formula & symmetry & case & experiment & method & result \\
\hline
AgCu$_{4}$Pt$_{2}$Ru & R$\bar{3}$m, no. 166 & +1% biaxial strain in the (11-20) plane & - & DFT (PBEsol) & unit cell dimension c 20.79 Å; crystal density 13.27 g/cm^3; mean nearest-neighbour distance 2.563 Å; shortest Pt–neighbor distance in the first coordination shell 2.550 Å; largest Pt–ligand distance in the first coordination shell 3.036 Å; strain perpendicular to the (11$\bar{2}$0) plane -0.847 % \\
Ca3As2 & P63/mmc & - & - & r2SCAN meta-GGA & average volume per atom 33 Å^3/atom \\
Au$_{4}$CoCu$_{5}$ & P3m1, no. 156 & - & - & DFT (PBEsol) & average volume per atom 14 Å^3/atom \\
IrKSe$_{2}$ & R$\bar{3}$m, no. 166 & - & - & optB88-vdW & second-order elastic constant C$_{13}$ 41.10 GPa; second-order elastic constant C$_{33}$ 65.86 GPa; second-order elastic constant C$_{44}$ 33.74 GPa; Poisson's ratio (Hill) 0.273; polycrystalline longitudinal sound velocity 3.882 km s⁻¹; v$_{t}$ (polycrystal) 2.170 km s⁻¹ \\
Cs$_{4}$TaNb$_{3}$N$_{8}$ & #81 & - & - & DFT (PBEsol) & strong-absorption onset (α = 10 μm⁻¹) 2.204 eV; reflectivity at 589 nm 32.03 %; n(589 nm) 3.586; imaginary part of the refractive index at 589 nm 0.267; n(193 nm) 2.213; imaginary part of the refractive index at 193 nm 1.252 \\
La$_{2}$MgO$_{6}$Zr & R$\bar{3}$, no. 148 & +1.5% biaxial strain in the (0001) plane, other dimensions held & - & MACE-MPA-0 (machine-learned potential) & E(ε) − E(0) 6.842 meV per atom; average of the two in-plane principal stresses (tension taken as positive) 5.240 GPa \\
BaO$_{3}$Zr & P2$_{1}$/m, no. 11 & on the lattice of BaTiO3 & unstrained BaO3Zr (cubic perovskite, Pm-3m): band gap = 5.3 eV & HSE06 hybrid DFT & theoretical band gap 4.7 eV \\
Ag$_{4}$MgPd$_{4}$ & I4/mmm, no. 139 & +3% biaxial strain in the (110) plane, other dimensions held & - & r2SCAN meta-GGA & mean nearest-neighbour distance 2.832 Å; shortest Ag–neighbor distance in the first coordination shell 2.829 Å; largest Ag–ligand distance in the first coordination shell 2.949 Å \\
ordered In$_{0.5}$Ga$_{0.25}$Al$_{0.25}$As & R3m, no. 160 & - & - & r2SCAN meta-GGA & formation energy per atom -0.4 eV atom⁻¹ \\
hexagonal B$_{2}$Nb & - & +3% shear strain between [11-20] and [0001] & - & AM05 & DOS near E$_{F}$ (about ±0.2 eV) 0.351 states/eV per atom; Fermi velocity averaged over the Fermi surface 8.042 10⁵ m/s \\
AgMg$_{2}$SiSr & I4mm, no. 107 & - & - & PBEsol+SOC & theoretical band gap 0.0 eV \\
AuZn5 & Cmmm & - & - & PET-MAD-S 1.6 (machine-learned potential) & average volume per atom 15 Å^3/atom \\